## splitting of surface-bound CoCl2 into adsorbed CoCl and one chlorine adatom on the silicon-terminated (111) face of CoSi2 precovered with 10.8 hydrogen atoms per square nanometer, surface cell area 1.12 nm²
harmonic transition-state theory on RPBE//rev-vdW-DF2 results
log10(k_1/s⁻¹), forward step, T = 200 °C: 0.8
log10(k_1/s⁻¹), forward step, T = 300 °C: 2.9
log10(k_1/s⁻¹), forward step, T = 400 °C: 4.4
log10(k_rev/s⁻¹) at 300 °C, per site at unit coverages: -1.1
log10 of the unblocked reaction probability per gas-surface encounter at 300 °C (no blocking by the layer): 0.0

## amorphous Al2O3 capacitor with Mo(110) electrodes and 6.2 excess O atoms per nm², Mo atom (bonded to 2 O at 2.02 to 2.19 Å and 7 Mo at 2.55 to 3.16 Å; bonded to the added O; in the electrode's outer plane) at interstitial O (1.1 Å outside the electrode's outer plane) in a stack
r2SCAN results
remark: one small model of the interface; the stack has a lower, rebuilt form
ground-state atoms-in-molecules (AIM) charge on Mo: 0.58 e

## interstitial H in amorphous In-Si-Zn oxide (In:Si:Zn = 3:1:2), mean over 8 sites with 1 In + 1 Zn around the site, Fermi level at the conduction band minimum, against ½H2
HSE06 results
remark: a learned potential made the glass; not checked against measurements
defect formation energy ΔE_f(q = -1) with q = -1 limited to hydride geometries: 0.97 eV

## H_i in a-Ga2O3, N = 180 atoms, sample 7
r2SCAN + transition-state theory results
remark: a learned potential made the glass; the activation energy is too high, to judge by measurements
log D (base 10, D in cm²/s) for the +1 charge state at 100 °C: -16.6
log D (base 10, D in cm²/s) for the +1 charge state at 200 °C: -13.5
log D (base 10, D in cm²/s) for the +1 charge state at 300 °C: -11.5